Calculated properties

With r²SCAN, we obtain for tetragonal Ni<sub>9</sub>TiHf<sub>2</sub> (P4/mmm, no. 123) an interband ε2 (0.5 eV) of 9.2, an interband ε2 (0.75 eV) of 8.2, an interband ε2 (1 eV) of 15, an interband ε2 (1.25 eV) of 30, an interband ε2 (1.5 eV) of 43 and an interband ε2 (2 eV) of 52.
Calculations on monoclinic InAu<sub>2</sub>Pd<sub>2</sub> (C2/m, no. 12) with r²SCAN yield an interband ε2 (0.5 eV) of 34, an interband ε2 (0.75 eV) of 10, an interband ε2 (1 eV) of 7.0, an interband ε2 (1.25 eV) of 8.2, an interband ε2 (1.5 eV) of 9.3 and an interband ε2 (2 eV) of 11.
Calculations on monoclinic AlW<sub>3</sub>V<sub>2</sub> (C2/m, no. 12) with r²SCAN yield an interband ε2 (3 eV) of 23 and an interband ε2 (5 eV) of 14.
Calculations on rhombohedral Ir<sub>4</sub>LaSe<sub>8</sub> (R-3m, no. 166) with r²SCAN yield an interband ε2 (0.5 eV) of 15, an interband ε2 (0.75 eV) of 7.0, an interband ε2 (1 eV) of 0.73, an interband ε2 (1.25 eV) of 0.86, an interband ε2 (1.5 eV) of 1.4 and an interband ε2 (2 eV) of 7.8.
With r²SCAN, we obtain for tetragonal Ga<sub>3</sub>ZnY<sub>4</sub> (P4/mmm, no. 123) an interband ε2 (3 eV) of 15 and an interband ε2 (5 eV) of 5.7.
Calculations on orthorhombic In<sub>8</sub>Ag<sub>3</sub>Sr<sub>3</sub> (Immm, no. 71) with r²SCAN yield an interband ε2 (0.5 eV) of 32, an interband ε2 (0.75 eV) of 40, an interband ε2 (1 eV) of 48, an interband ε2 (1.25 eV) of 34, an interband ε2 (1.5 eV) of 31 and an interband ε2 (2 eV) of 26.
Calculations on orthorhombic ZnRu<sub>2</sub>Y<sub>2</sub> (Immm, no. 71) with r²SCAN yield an interband ε2 (0.5 eV) of 33, an interband ε2 (0.75 eV) of 29, an interband ε2 (1 eV) of 31, an interband ε2 (1.25 eV) of 30, an interband ε2 (1.5 eV) of 26 and an interband ε2 (2 eV) of 16.
With r²SCAN, we obtain for hexagonal Ir<sub>3</sub>VCa<sub>2</sub> (P6<sub>3</sub>/mmc, no. 194) an interband ε2 (3 eV) of 13 and an interband ε2 (5 eV) of 7.7.
With r²SCAN, we obtain for tetragonal Mg<sub>3</sub>SrBa<sub>2</sub> (P4/mmm, no. 123) an interband ε2 (3 eV) of 6.2 and an interband ε2 (5 eV) of 2.0.
Calculations on tetragonal CuPd<sub>2</sub>Ni (P4/mmm, no. 123) with r²SCAN yield an interband ε2 (3 eV) of 11 and an interband ε2 (5 eV) of 5.8.
Calculations on tetragonal Pd<sub>7</sub>ScSb<sub>2</sub> (I4/mmm, no. 139) with r²SCAN yield an interband ε2 (0.5 eV) of 40, an interband ε2 (0.75 eV) of 34, an interband ε2 (1 eV) of 33, an interband ε2 (1.25 eV) of 23, an interband ε2 (1.5 eV) of 28 and an interband ε2 (2 eV) of 28.
Calculations on tetragonal ordered Hf<sub>0.2</sub>Ti<sub>0.8</sub>Mn (P4/mmm, no. 123) with r²SCAN yield an interband ε2 (3 eV) of 16 and an interband ε2 (5 eV) of 9.7.